| Crystal | Case | Method | Remark | O Bader charge (ground state) [e] |
|---|---|---|---|---|
| F/AlN(0001) at θ = 0.75 F per surface Al | O atom (bonded to C) of intact adsorbed CO, at a coverage of 1.00/nm² | r2SCAN on r2SCAN+rVV10 geometries | the slab has an unscreened polarization field; a bond of the surface opens | -1.02 |